| Formula | Space group | Functional | Remark | Mixing energy relative to Zn6S2Se3Te and Mg6S2Se3Te in the Pm structure [meV atom⁻¹] |
|---|---|---|---|---|
| MgZn5S2Se3Te | Pm, No. 6 | LAK | doubtful: it includes the strain energy of another functional's geometry | 13.17 |